Computed values

DFT-PBE run on Ti3CN2 (P21/m), (100) surface, 5.2 Å film finished: calculated band gap Eg = 0.00 eV
PW91 run on hexagonal TiNiGa (No. 189), (10-10) surface, film 17.4 angstroms in thickness finished: calculated band gap Eg = 0.00 eV
DFT-HSE06 run on LiSbS2 (C2/c) finished: calculated band gap Eg = 0.00 eV
HSE06@PBE run on cubic CaMgGe (No. 216) finished: calculated band gap Eg = 1.13 eV